HSE06@PBE run on Al6P2As3Sb (010) surface (space group No. 8), 18.2 Å thick film finished: electron affinity χ = 3.5 eV
PET-OMAD-S (machine-learned potential) run on Al4As3N (space group No. 221) finished: V/N = 16 A^3/atom
PBEsol run on aluminum antimonide (AlSb) (space group No. 63), (110) facet, 8.4 Å thick film finished: theoretical band gap Eg = 0.0 eV; vs experimental value: bulk AlSb (phase not stated): band gap 1.6 eV (indirect, approximate absorption edge, optical absorption)
optB88-vdW run on Cd3CoSeS3 (space group Amm2) finished: net magnetization = 0.4 Bohr magnetons per atom
PBE run on TaNb3P4 (space group No. 5) (remark: doubtful: it includes the strain energy of another functional's geometry) finished: E_form = -1.0 eV per atom
LDA run on BiSbSeTe2 (space group No. 12), 2D slab, 2-layer slab finished: electron affinity χ = 4.5 eV
PBEsol run on RbAu3Se2 (space group No. 164), Sb substitutional on Se (Sb_Se), Sb doping level: 8.33% finished: length of lattice vector a = 5.978 Å, average distance from the dopant site to its 3 nearest neighbors = 2.618 Å, volume change per atom = 0.074 %
revPBE run on WRu (space group No. 38) finished: theoretical band gap Eg = 0.0 eV; vs experimental value: WRu (phase not stated): band gap 0 eV (a metal, no gap)
PBE run on ZrTiN2 (space group No. 12) finished: theoretical band gap Eg = 0.0 eV
LDA run on SnSi4C5 (space group No. 8), neutral C vacancy (V_C) (site 1 of 5), 30 atoms per supercell, pure elements as reference (remark: doubtful: it includes the strain energy of another functional's geometry) finished: formation energy = 4.7 eV
HSE06@PBE run on SnHfO3 (space group R-3), sheet, 2 layers finished: valence band maximum below the vacuum level = 5.5 eV
PBE0@PBE run on HfPtS2Se2 (space group No. 6), 2D slab, 2-layer slab (remark: doubtful) finished: electron affinity χ = 4.3 eV